[HISS] a Ge dangling bond (backed by two Ge and one O) near the interface of HfO2 on Ge(001), 0.4 Å into the Ge from interface 2, the lower (001) face of Ge against HfO2, total charge 0, reaction: Ge• + H2O → Ge-OH + H (remark: one path at one site in one model; the released atom ends up bonded, not free; may include a change elsewhere in the stack; not checked against measurements): final-state energy on the reaction path, measured from the unreacted neutral dangling bond and isolated H₂O = 0.49 eV